First-principles data

monoclinic tridymite (SiO2) (Cc) was studied in PBE0, where its net magnetic moment μ equals 0.00 μB/atom.